optPBE-vdW gives ordered SiTe₀.₅S₁.₅ (#8) a formation energy from the elements of -0.55 eV per atom.